{"compound": "C₁₀H₁₄CoN₄O₈", "space_group": "P1̄, No. 2", "method": "r2SCAN+rVV10", "μ_Co [μ_B]": 2.59}
{"compound": "MnO₈RbTc₂", "space_group": "P3̄, No. 147", "method": "r2SCAN", "μ_Mn [μ_B]": 3.88, "μ_Tc [μ_B]": -0.11}
{"compound": "CoCuY₂", "space_group": "Amm2, No. 38", "method": "r2SCAN", "μ_Co [μ_B]": 1.39}
{"compound": "AgEu₂Te₄", "space_group": "P4̄m2, No. 115", "method": "r2SCAN+rVV10", "μ_Eu [μ_B]": 6.79}
{"compound": "TiTa4Fe5", "space_group": "P4/mmm", "method": "r2SCAN", "μ_Ti [μ_B]": -0.67}
{"compound": "FeO₆Se₂", "space_group": "P2₁/c, No. 14", "method": "r2SCAN+U", "μ_Fe [μ_B]": 3.49}
{"compound": "YZrFe4", "space_group": "F-43m", "method": "r2SCAN", "μ_Y [μ_B]": -0.49, "μ_Zr [μ_B]": -0.98, "μ_Fe [μ_B]": 2.56}
{"compound": "Cs₂Pa₂Se₆U", "space_group": "C2/m, No. 12", "method": "r2SCAN+rVV10", "μ_Pa [μ_B]": 1.23, "μ_U [μ_B]": 2.63}